Computed values

formula  space group  case  method  remark  result
KCeSiS4  P2_1/m, monoclinic  (010) slab, a half layer of S termination above KCeSiS2  r²SCAN+rVV10  -  local moment on the cerium atoms nearest the surface 1.00 μ_B
Sr2FeReO6  I4/m, tetragonal  (101) slab, a half layer of Fe termination above O  DFT (r2SCAN)  -  local moment on the iron atoms nearest the surface 2.97 μ_B; local moment on the rhenium atoms nearest the surface 0.42 μ_B
FeNi  C2/m  (001) surface, ending in Fe over Ni  DFT (r2SCAN)  -  local moment on the iron atoms nearest the surface 3.14 μ_B; local moment on the nickel atoms nearest the surface 0.74 μ_B
CoPd3Cu2  P4/mmm, tetragonal  (100) slab, a half layer of CoCu2 termination above 3 Pd  DFT (r2SCAN)  -  local moment on the cobalt atoms nearest the surface 2.24 μ_B
Sr2Cu(PO4)2  C2/m, monoclinic  (001) slab, O termination above O and Sr  DFT (r2SCAN)  -  local moment on the copper atoms nearest the surface 0.68 μ_B
Mg3Fe2O7  Cmc2_1, orthorhombic  (100) slab, O termination above Mg  r²SCAN+U  -  local moment on the iron atoms nearest the surface 3.27 μ_B
BaLa2FeS5  I4/mcm, tetragonal  (102) slab, La termination above S  DFT (r2SCAN)  -  local moment on the iron atoms nearest the surface 3.13 μ_B
orthoferrite TmFeO3  -  (100) slab, 2 O termination above Tm  r²SCAN+U  4f moments left out  local moment on the iron atoms nearest the surface 3.77 μ_B
VCrMnAl  F-43m, cubic  (110) slab, VCrMnAl termination above VCrMnAl  DFT (r2SCAN)  -  local moment on the vanadium atoms nearest the surface 1.96 μ_B; local moment on the chromium atoms nearest the surface 3.17 μ_B; local moment on the manganese atoms nearest the surface 3.52 μ_B
Mn3ZnC  Pm-3m, cubic  (110) slab, a half layer of Mn termination above MnZnC  DFT (r2SCAN)  -  local moment on the manganese atoms nearest the surface 3.57 μ_B
Fe3Ir  Fm-3m  (100) surface, ending in half a plane of Fe over FeIr  DFT (r2SCAN)  -  local moment on the iron atoms nearest the surface 3.23 μ_B; local moment on the iridium atoms nearest the surface 0.91 μ_B
Ba2FeTaO6  Fm-3m, cubic  (111) slab, a half layer of Fe termination above BaO3  r²SCAN+U  -  local moment on the iron atoms nearest the surface 3.46 μ_B
K2Na2IrO4  P21/c  (001) surface, ending in half a plane of K over O, Na2O, KIrO, O, O, KIrO, Na2O, O and 2 K  DFT (r2SCAN)  -  local moment on the iridium atoms nearest the surface 1.15 μ_B
Ni3Fe4(PO4)6  P-1  (01-1) surface, ending in O (out of NiO2) over NiO (out of NiO2) and PO2  r²SCAN+U  -  local moment on the nickel atoms nearest the surface 1.69 μ_B; local moment on the iron atoms nearest the surface 3.79 μ_B
C15 UMn2  -  (110) slab, a half layer of Mn termination above UMn  DFT (r2SCAN)  -  local moment on the manganese atoms nearest the surface 3.91 μ_B; local moment on the uranium atoms nearest the surface 2.64 μ_B
UAs2  P4/nmm, tetragonal  (001) slab, As termination above U  DFT (r2SCAN)  -  local moment on the uranium atoms nearest the surface 2.02 μ_B
melilite-type Ba2CoGe2O7  -  (101) slab, O (out of GeO) termination above Ba, 2 O, Ge (out of GeO) and CoO  r²SCAN+U  -  local moment on the cobalt atoms nearest the surface 2.41 μ_B
CrNiP  Pnma  (100) surface, ending in Cr over Ni  DFT (r2SCAN)  -  local moment on the chromium atoms nearest the surface 3.23 μ_B
NpH2  Fm-3m, cubic  (111) slab, H termination above Np  DFT (r2SCAN)  -  local moment on the neptunium atoms nearest the surface 3.25 μ_B
1T-VSe2  -  (01-13) slab, Se termination above V  r²SCAN+rVV10  -  local moment on the vanadium atoms nearest the surface 0.75 μ_B
HfTi4Bi4  I4/m, tetragonal  (100) slab, Bi termination above Ti  DFT (r2SCAN)  -  local moment on the titanium atoms nearest the surface 0.59 μ_B; local moment on the hafnium atoms nearest the surface 0.29 μ_B
CeB2C  R-3m, rhombohedral  (0001) slab, a half layer of Ce termination above Ce and B6C3  DFT (r2SCAN)  -  local moment on the cerium atoms nearest the surface 0.98 μ_B
γ′-Ni3Ga  -  (111) slab, Ni3Ga termination above Ni3Ga  DFT (r2SCAN)  -  local moment on the nickel atoms nearest the surface 0.47 μ_B
Zr2CoH5  P4/ncc, tetragonal  (211) slab, H termination above H and H  DFT (r2SCAN)  -  local moment on the cobalt atoms nearest the surface 1.31 μ_B
DyFeO3  Pnma, orthorhombic  (121) slab, O termination above 2 O, O and O  r²SCAN+U  4f moments left out  local moment on the iron atoms nearest the surface 3.75 μ_B
MnFeSi2O6  C2/c, monoclinic  (010) slab, a half layer of Fe termination above 2 O  r²SCAN+U  -  local moment on the iron atoms nearest the surface 3.18 μ_B; local moment on the manganese atoms nearest the surface 4.00 μ_B
Y2VO5  C2/c  (110) surface, ending in O over VO  r²SCAN+U  -  local moment on the vanadium atoms nearest the surface 1.21 μ_B
η-carbide Mo4Co2C  -  (100) slab, a half layer of Mo termination above Mo  DFT (r2SCAN)  -  local moment on the cobalt atoms nearest the surface 1.35 μ_B
Sr2LaPtO6  P2_1/c, monoclinic  (010) slab, O termination above O and Sr  DFT (r2SCAN)  -  local moment on the platinum atoms nearest the surface 0.32 μ_B
CoPd2Pt  P4mm, tetragonal  (100) slab, a half layer of CoPd termination above PdPt  DFT (r2SCAN)  -  local moment on the cobalt atoms nearest the surface 2.25 μ_B; local moment on the palladium atoms nearest the surface 0.25 μ_B; local moment on the platinum atoms nearest the surface 0.36 μ_B
BaFe2(P2O7)F2  Pmmn, orthorhombic  (010) slab, a half layer of Fe termination above O  r²SCAN+U  -  local moment on the iron atoms nearest the surface 3.33 μ_B
SrFeRuO6  P312, trigonal  (11-22) slab, O termination above 2 O  r²SCAN+U  -  local moment on the iron atoms nearest the surface 3.08 μ_B; local moment on the ruthenium atoms nearest the surface 0.06 μ_B